AuAlGeSe4 (I-4) was studied in GGA-PBEsol, where its formation energy equals -0.38 eV/atom.

Within r²SCAN, Cu₃Pb₃Se₅Te (P3m1) (at the lattice parameters of Sn₃Pb₃Se₅Te) is found to have a density of states within about 0.4 eV of the Fermi level of 0.572 states/eV per atom.

CsInVCl₆ (P312) (AFM ↑↓↑↓) was studied in GGA-PBEsol, where its net magnetic moment equals 0.00 μB/atom.

Within SOGGA11, Ag₇Zn₃ (C2/m) (under biaxial strain of -2% in the (001) plane) is found to have a density of states within about 0.2 eV of the Fermi level of 0.252 states/eV per atom.

NbRh (Pmma) was studied in GGA-PBEsol, where its density of states within about 0.2 eV of the Fermi level equals 1.020 states/eV per atom and its mean Fermi velocity equals 4.085 10⁵ m/s.

Ag₂Cu₅ (C2/c) was studied in GGA-PBEsol, where its formation energy equals 0.09 eV/atom.

CsNa2AsSe4 (I-42m) (on the lattice of CsNa2SbSe4) was studied in r²SCAN, where its computed band gap equals 1.69 eV.

Within HSE06+D3, WSeS (C2/m) (C2/m ordering, 55% unlike pairs) is found to have a volume of 19.1 Å³/atom.

Ir3AgCu2Al2 (Pmmm) was studied in r²SCAN+rVV10, where its formation energy equals -0.32 eV/atom.

BaCa₂NP (P4/mmm) was studied in SevenNet-l3i5 (machine-learned potential), where its lowest optical phonon at the zone centre (negative if imaginary) equals -140.3 cm⁻¹.

Within r²SCAN, Y₃PdNiCuAl₃ (P6̄) is found to have a formation energy of -0.69 eV/atom.

Within GGA-PBEsol, SrCd₂YTe₄ (Imma) (Imma ordering, 46% unlike pairs) (remark: doubtful: the average over energy may be far from the value at the Fermi level itself, and can even change the other way) is found to have a density of states within about 0.4 eV of the Fermi level of 0.411 states/eV per atom.

Within GGA-PBEsol, Sc₇Ni₂Te₂ (Imm2) is found to have a formation energy of -0.67 eV/atom.

Within r²SCAN+D3(BJ), ZrS₂ (R3̄m) is found to have a shear modulus (Hill average) of 19.93 GPa, a Young's modulus (Hill average) of 50.78 GPa, an elastic constant C11 of 140.3 GPa, an elastic constant C12 of 28.65 GPa and an elastic constant C13 of 10.35 GPa.

Experimentally, unstrained NiO (rhombohedral, R-3m) has an ordered moment of 2 μB (for Ni, neutron diffraction). NiO (R3̄m) (+1.5% strain along [11̄00], no Poisson relaxation) was studied in GGA-PBEsol, where its largest spin moment on one atom equals 1.298 μB, its energy relative to the unstrained cell equals 1.916 meV/atom and its uniaxial stress, positive in tension equals 4.651 GPa.

Within AM05, HfCoNiSi₂ (Cccm) is found to have a computed band gap of 0.00 eV.